First-principles data

| compound | symmetry | case | functional | remark | defect formation enthalpy ΔHf [eV] |
|---|---|---|---|---|---|
| PdAu₂In | P4/mmm, #123 | V_Pd⁰, 32-atom cell, from the pure elements | HSE06 | doubtful: it includes the strain energy of another functional's geometry | 1.2 |
| Ca₅Bi₃O₁₂ | P6̄2m, #189 | V_Ca⁰ (9-fold site), 40-atom cell, from the pure elements | OFR2 | doubtful: it includes the strain energy of another functional's geometry | 6.2 |
| Sc₃PdAg₃O₈ | C2/m, #12 | V_Sc⁰ (site 1 of 2), 30-atom cell, from the pure elements | r²SCAN+rVV10 | - | 12.8 |
| Sc₂Te₃ | P1̄, #2 | Cuᵢ⁰, 30-atom cell, Te-rich | HSE06 | doubtful: it includes the strain energy of another functional's geometry | 0.7 |